Calculated properties

| formula | space group | theory | remark | result |
|---|---|---|---|---|
| InGaPBi | #160 | PET-OMat-S (machine-learned potential) | - | second-order elastic constant C44 19.20 GPa |
| MgCu2PbTe4 | #82 | PET-MAD-S 1.6 (machine-learned potential) | without LO-TO splitting | highest optical phonon frequency at Γ 257 1/cm |